Q: What does r2SCAN+rVV10 give for a GaSe/Mo0.5W0.5Se2 van der Waals heterostructure?
A: The interlayer binding energy is 14.53 meV/Å^2, the van der Waals gap is 3.524 Å and the interface dipole (ID) is -0.036 eV.

Q: What does HSE06 with r2SCAN's spin-orbit shift give for a MgAl2Se4/MoTeS van der Waals heterostructure?
A: The calculated energy gap of MoTeS is 1.490 eV and the calculated energy gap of MgAl2Se4 is 2.101 eV.

Q: What does r2SCAN+rVV10 give for the MgSiN2(010) (β-NaFeO2 type)/CuAu(101) interface (remark: this method failed its lab check)?
A: The interfacial work of separation is 1.56 J/m2, the Wad (capped at 2γ_metal) is 1.56 J/m2 and the Young contact angle θY is 84 degrees.

Task: estimate the r2SCAN+rVV10 result for a rhombohedral PdCoO2(01-15)/tetragonal LaOF(101) stack.
Answer: smallest cross-interface atomic separation 1.86 Å and dipole-induced potential shift at the interface 0.75 eV

Q: What does r2SCAN+rVV10 give for the LiNbO3(11−20) (lithium niobate type)/Nb(110) interface?
A: The interlayer distance at the interface is 1.30 Å.

Task: estimate the r2SCAN+rVV10 with HSE06 band edges result for the HfO2(001) (baddeleyite structure)/Ni(001) interface.
Answer: electron injection barrier 1.87 eV
In the lab, Ni on HfO2 shows a Schottky barrier for electrons of 3.4 eV (ALD film on (100) Si, internal photoemission).

Task: estimate the r2SCAN+rVV10 result for the Ta2O5(100) (B-type pentoxide type)/Sn(100) interface.
Answer: interlayer distance at the interface 2.57 Å

Q: What does r2SCAN+rVV10 with HSE06 band edges give for Pm-3m MgPd(100) on I23 Bi12SiO20(100) (remark: this method failed a lab check: a barrier's change between two metals on one substrate)?
A: The hole injection barrier is 2.77 eV.